Simulation summary

Calculations on tetragonal TaVPd2 (space group No. 99) with rMS-RPBEl (remark: doubtful: it includes the strain energy of another functional's geometry) yield an energy of mixing from TaPd and VPd in the P4/nmm structure of 1.484 meV/atom.

With r2SCAN, we obtain for neutral antisite vanadium on the cobalt sublattice (site 2 of 3) in hexagonal VCo7 (space group No. 187) (simulation box of 24 atoms) (remark: doubtful) a density of states within about 0.4 eV of the Fermi level of 0.904 states/eV per atom, a spin polarisation near the Fermi level of -45.56 %, a net spin moment of the cell of 23.55 μB and a largest spin moment on one atom of 1.895 μB.

Calculations on monoclinic Pd4AuIn (space group No. 12) with SevenNet-l3i5 (machine-learned potential) yield a volume of 16.7 Å³ per atom.

With r²SCAN+D3(BJ)-ATM, we obtain for the (001) orthorhombic Mg2GeO4 surface (space group No. 70) (slab thickness = 8.1 Å) a surface energy of 1.33 J/m².

With rev-vdW-DF2, we obtain for a neutral Ti vacancy (6-fold site) in Ti6AuAs2 (space group P31m) (27-atom cell) a density of states within about 0.4 eV of the Fermi level of 0.949 states/eV per atom.

Calculations on a neutral Co vacancy (next to 4 Co, 4 Rh and 4 W) in TiWRh3Co3 (space group P-4m2) (32-atom cell) with PBEsol yield a density of states within about 0.4 eV of the Fermi level of 0.906 states/eV per atom.

With HSE06@PBE, we obtain for B1 SrS a computed band gap of 3.46 eV. Measurements on SrS (Fm-3m) find a band gap of 4.1 eV (298 K).

Calculations on cubic MgNbRuAl (space group No. 216) with TASK yield a computed widest gap near the Fermi level of 0.550 eV and a computed gap between filled and empty levels of 0.550 eV.

With mBEEF, we obtain for orthorhombic Ca4Ir2PdPtN4 (space group No. 69) (remark: doubtful: it includes the strain energy of another functional's geometry) an energy of formation of -0.66 eV per atom.

With r2SCAN, we obtain for the (001) surface of Mg4In5Ga (space group P-1) (13.5 Å film) a work function of 3.87 eV.

With r2SCAN, we obtain for a copper-for-titanium substitution in ilmenite MgTiO3 (with 25% copper) a lattice constant a of 5.034 Å, a lattice constant c of 13.86 Å, a mean distance from the doped site to its 6 nearest neighbours of 1.956 Å and a change in volume per atom of -0.909 %.

Calculations on tetragonal Sc3CoZn2 (space group No. 123) with r2SCAN yield a lattice constant a of 3.244 Å and a lattice constant c of 10.01 Å.

Calculations on trigonal MgCuSi (space group No. 157) with LDA yield a density of states within about 0.4 eV of the Fermi level of 0.375 states/eV per atom.

Calculations on the (11-20) hexagonal TiPtGa surface (space group No. 194) (slab thickness = 6.5 Å) with TM yield a work function of 4.81 eV.

With HSE06, we obtain for the (001) monoclinic Au2Pd3Sn2 surface (space group No. 12) (slab thickness = 13.0 Å) a density of states within about 0.2 eV of the Fermi level of 0.296 states/eV per atom.

Calculations on neutral antisite sulfur on the mercury sublattice (site 1 of 3) in monoclinic HgZnS2 (space group No. 6) (simulation box of 24 atoms) with r2SCAN yield a mean outward shift of the defect site's first shell of neighbours of 0.080 Å and a largest shift of a host atom of 1.106 Å.